Calculations on the reaction Ru(Me-amd)* → Ru* + Me-amd* on Ru(0001) (Me-amd: N,N'-dimethylacetamidinate) with RPBE//rev-vdW-DF2 (remark: this method puts whole depositions too far uphill) yield a reaction energy with each species adsorbed separately of -0.21 eV.

With r2SCAN+rVV10//rev-vdW-DF2, we obtain for the reaction CHNH2* → NH2* + CH* on Ir(111) (remark: not checked against measurements) a reaction energy with each species adsorbed separately of -0.38 eV.

Calculations on the reaction O-H* + SiMe(NMe2)3 → O-SiMe(NMe2)2* + HNMe2 (SiMe(NMe2)3 = tris(dimethylamino)(methyl)silane) on methylated a-SiO2 representing SiOCH, with surface densities of 2.8 nm⁻² for Si-CH3 and 1.4 nm⁻² for OH (1.45 nm² supercell) with optB88-vdW//r2SCAN+rVV10 (remark: not checked against measurements; one patch of a glass that a learned potential made; the slab may have a lower form) yield a reaction energy with the products still adsorbed, referenced to the separated reactants of -1.76 eV, an overall reaction energy, separated reactants to separated products of -1.28 eV and a by-product desorption energy of 0.48 eV.

Calculations on the reaction MoOCl3* + Zn* → MoOCl2* + ZnCl* on the Mo(110) surface with RPBE//rev-vdW-DF2 (remark: this method puts whole depositions too far uphill) yield a reaction energy with each species adsorbed separately of -0.04 eV.

Calculations on the reaction Ru(tmm)(CO)3 → Ru(tmm)(CO)2* + CO (Ru(tmm)(CO)3 = tricarbonyl(trimethylenemethane)ruthenium) at a full inhibitor layer of butanethiol (bound by BuSH + OH* → C4H9S* + H2O; 3.0 per nm²) on hydroxylated m-ZrO2(-111), bridging OH coverage 4.5 nm⁻² (1.33 nm² supercell) with HSE06-D3(BJ)//r2SCAN+rVV10 (remark: not checked against measurements; a spectator ligand has slipped on or left its metal; the separated products may be too high) yield an overall reaction energy, separated reactants to separated products of 1.27 eV.

Calculations on the reaction MoCl5 → MoCl4* + Cl* at a full inhibitor layer of trichloro(propyl)silane (bound by Si(nPr)Cl3 → SiC3H7Cl2* + Cl*; 1.7 per nm²), less one molecule per cell, on bare TiN(100) (1.78 nm² cell) with rev-vdW-DF2//r2SCAN+rVV10 (remark: not checked against measurements; its electronic state is in doubt) yield a reaction energy with the products still adsorbed, referenced to the separated reactants of -5.01 eV.

With RPBE//r2SCAN+rVV10, we obtain for the etch step (*Si)Si(OH)3 + OH(g) → *Si• + Si(OH)4(g) (OH• breaking the last Si-Si back bond; once the site has reacted with 2 H2O) on Si(111) covered by 1 ML H (one per top Si atom) (1.15 nm² surface cell) (remark: not checked against measurements; its electronic state is in doubt) an energy of the adsorbed product state with respect to the separated reactants of -3.84 eV and an E_des of the gaseous product of -0.27 eV.

With rev-vdW-DF2//r2SCAN+rVV10, we obtain for the reaction InMe3 → InMe2* + Me* (dissociative adsorption) on bare α-Al2O3(0001) (1.37 nm² cell) (remark: not checked against measurements; other bonds change too) a ΔE_rxn (separated reactants → product) of -2.40 eV.

Calculations on the reaction TiI* → Ti* + I* on Si/Ti-terminated C54-TiSi2(131) (axes a < b < c) with rev-vdW-DF2 (remark: this method puts whole depositions too far uphill) yield a reaction energy with each species adsorbed separately of 0.69 eV.

Calculations on the reaction Ti(CH3)2(Cp)* → Ti(CH3)2* + (Cp)* on Al-terminated Al3Ti(110) with r2SCAN+rVV10//rev-vdW-DF2 (remark: this method puts whole depositions too far uphill; may include the slab's own magnetism) yield a reaction energy with each species adsorbed separately of 0.73 eV.

With r2SCAN+rVV10, we obtain for the reaction Mo(CO)6 → Mo(CO)5* + CO on OH/NH-covered β-Si3N4(0001), with 6.0 OH nm⁻² and 6.0 NH nm⁻² (1.50 nm² supercell) (remark: not checked against measurements; the slab has a lower form) a reaction energy with the products still adsorbed, referenced to the separated reactants of 0.43 eV, an overall reaction energy, separated reactants to separated products of 0.58 eV and a by-product desorption energy of 0.15 eV.

With r2SCAN+rVV10, we obtain for the reaction Si-CH3 + HCl → Si-Cl + CH4 of one molecule with one Si-CH3 bond in Si36N22C28H54 model of a-SiCN:H at 39 at% H (site selected as typical, Si–C distance 1.86 Å, first shell of 2 N and 2 C for the attacked Si, 3 H and 1 Si for the leaving C, Si–C–neighbor angles 110°, 110°, 113°) (remark: this method missed its lab check on reaction energies; the glass is a bond-switching model) an energy change on reaction (starting from the free gas and the empty glass, by-product lost to the gas phase, negative if energetically favoured) of -1.30 eV.

Calculations on the reaction AlCl2I* → AlCl2* + I* on Al-terminated θ-CuAl2(001) with optB88-vdW//rev-vdW-DF2 (remark: this method puts whole depositions too far uphill) yield a reaction energy with each species adsorbed separately of 0.04 eV.

Calculations on Al(CH3CH(CH2)CH3)F* and F* formation from Al(CH3CH(CH2)CH3)F2* on the CoAl(110) surface terminated by aluminum and cobalt with RPBE//rev-vdW-DF2 (remark: this method puts whole depositions too far uphill) yield a reaction energy with each species adsorbed separately of 0.50 eV.

Calculations on the reaction Mo(cht)(CO)3 → Mo(cht)(CO)2* + CO (Mo(cht)(CO)3 = tricarbonyl(cycloheptatriene)molybdenum) on native copper oxide modeled as Cu2O(100) with 5.6 bridging OH nm⁻² (1.43 nm² supercell) with optB88-vdW//r2SCAN+rVV10 (remark: not checked against measurements) yield a reaction energy with the products still adsorbed, referenced to the separated reactants of -0.05 eV, an overall reaction energy, separated reactants to separated products of 0.32 eV and a by-product desorption energy of 0.37 eV.

With rev-vdW-DF2, we obtain for the dissociation of adsorbed CH2CH into adsorbed C2H2 and H on the Ni/Si-terminated NiSi(111) surface (remark: not checked against measurements) a reaction energy with each species adsorbed separately of 0.23 eV.